Calculated properties

Within LAK, C16 Zr₂Ni [I4/mcm, tetragonal] (+1.5% [110] uniaxial strain) is found to have a mean density of states in a window of roughly ±0.2 eV centred on EF of 0.875 states/eV per atom. Within r²SCAN, CdMg3SeTe3 [P3m1] is found to have an electron band mass of 0.18 m0. Ti2AuH2 [I4/mmm] was studied in OFR2, where its computed band gap Eg equals 0.00 eV. ordered Cs₀.₅Rb₀.₅Te [Pmc2₁, orthorhombic] (ε_biax = -2% in the (001) plane) was studied in r²SCAN, where its E_strain equals 2.686 meV atom⁻¹ and its half-trace of the in-plane stress tensor (compression negative) equals -0.525 GPa. AuSn [P6/mmm, hexagonal] was studied in HSE03 (remark: doubtful: it relaxed to a cell whose proportions differ from the given one's by over 8%), where its mean density of states in a window of roughly ±0.2 eV centred on EF equals 0.365 states/eV per atom. Within r²SCAN, Cr₄Ru [I4/m, tetragonal] (ε_biax = -2% in the (001) plane) is found to have a mean density of states in a window of roughly ±0.2 eV centred on EF of 1.034 states/eV per atom, an E_strain of 16.28 meV atom⁻¹ and a half-trace of the in-plane stress tensor (compression negative) of -11.30 GPa. HfIr₂Ga [I4/mmm, tetragonal] (ε_biax = -1.6% in the (001) plane) was studied in HSE (remark: without LO-TO splitting), where its highest Γ-point phonon frequency equals 212 cm⁻¹. LaTaNbPt₂ [I4̄m2, tetragonal] was studied in GGA-PBEsol, where its volume equals 20.8 Å³/atom. TaPt8 [I4/mmm] (-1.6% uniaxial strain along [100]) was studied in GGA-PBEsol, where its mean density of states in a window of roughly ±0.2 eV centred on EF equals 0.859 states/eV per atom, its E_strain equals 3.576 meV atom⁻¹ and its uniaxial stress (+ tensile, − compressive) equals -4.826 GPa. Sr₂NiO₂F₂ [I4/mmm, tetragonal] was studied in r²SCAN, where its net magnetic moment μ equals 0.16 μB/atom. Within MACE-MPA-0 (machine-learned potential), Y₆Si₃TeS₂ [C2/m, monoclinic] is found to have a polycrystalline shear wave velocity of 3.074 km/s and a Debye characteristic temperature from elastic data of 349.9 K. When unstrained MgGeP2 (sphalerite, F-43m) is measured, the band gap is 2.0 eV. magnesium germanium phosphide [I4̄2d, tetragonal] (ε_biax = -2% in the (100) plane) was studied in HSE, where its computed band gap Eg equals 1.96 eV.